{"formula": "O7RuSr3Ti", "sg": "I4mm", "case": "neutral O vacancy (next to 2 Ru), 48-atom cell, from the pure elements", "xc": "DFT-r2SCAN", "remark": "doubtful: the cells may differ in a second way, such as a distortion that only some of them made, so their differences needn't come from the stated change", "E_form [eV]": 3.8}
{"formula": "ordered InP0.25As0.5Sb0.25", "sg": "P1", "case": "neutral In vacancy (next to 2 As and 2 Sb), 32-atom cell", "xc": "DFT (LDA)", "computed E_gap (HOMO-LUMO) [eV]": 0.000}
{"formula": "Cd2H2O3", "case": "neutral H vacancy in a sheet, 28-atom cell", "xc": "BLYP", "cell spin magnetic moment [μ_B]": 1, "maximum spin magnetic moment on a single atom [μ_B]": 0.362}
{"formula": "(10-10) Al3Ir2PdZr3 surface", "sg": "P-62m", "case": "12.3 Å film", "xc": "HISS", "remark": "doubtful: it includes the strain energy of another functional's geometry", "surface energy γ [J m⁻²]": 2.4}
{"formula": "ordered Y2Ge0.5Sn0.5Se", "sg": "I-4m2", "case": "neutral Ge vacancy, 32-atom cell, from the pure elements", "xc": "BLYP", "remark": "doubtful: it includes the strain energy of another functional's geometry", "E_form [eV]": 2.6}
{"formula": "P2Ru2Sm", "sg": "I4/mmm", "case": "S at the P position, 10% S", "xc": "DFT-PBEsol", "electronic DOS in a window of about ±0.4 eV centered on the Fermi energy [states/eV per atom]": 1.722, "electron spin polarization in an energy window around E_F [%]": 77.03, "cell spin magnetic moment [μ_B]": 28.77, "maximum spin magnetic moment on a single atom [μ_B]": 5.559}
{"formula": "(110) BeO surface", "sg": "F-43m", "case": "5.4 Å film", "xc": "DFT-PBEsol", "surface energy γ [J m⁻²]": 1.6}
{"formula": "Gd2Si2O7", "sg": "P21/c", "case": "(010) surface, 5.5 Å film", "xc": "HISS", "maximum spin magnetic moment on a single atom [μ_B]": 6.900}
{"formula": "AsS6Sb3", "sg": "Pmc21", "case": "2D slab, 2 layers", "xc": "vdW-DF2", "cleavage energy E_cl [J m⁻²]": 0.4}
{"formula": "(11-20) C2SiW surface", "sg": "R3m", "case": "4.6 Å film", "xc": "DFT-r2SCAN", "electronic DOS in a window of about ±0.2 eV centered on the Fermi energy [states/eV per atom]": 0.429}
{"formula": "Al3Ni2Pt", "sg": "Pmmm", "case": "Ga at the Al position (next to 6 Al, 6 Ni and 2 Pt), 1 in 12", "xc": "r2SCAN+SOC", "remark": "doubtful: it includes the strain energy of another functional's geometry", "substitutional energy [eV]": 0.7}
{"formula": "Pt2Cu", "sg": "P3m1", "case": "neutral Cu vacancy (next to 5 Cu and 7 Pt), 36-atom cell", "xc": "DFT-HSE06", "electronic DOS in a window of about ±0.4 eV centered on the Fermi energy [states/eV per atom]": 0.515}